{"formula": "tetragonal AlZnBaSi2", "sg": "I-4m2", "xc": "PBEsol", "remark": "without LO-TO splitting", "top zone-centre optical mode [cm^-1]": 328}
{"formula": "monoclinic H6InGaN2F6", "sg": "Cm", "xc": "r2SCAN", "average volume per atom [A^3/atom]": 10}